Computed values

At the r2SCAN level, Zr₃Re₅Be intermetallic [R-3, #148] shows a V/N of 16.7 Å³/atom.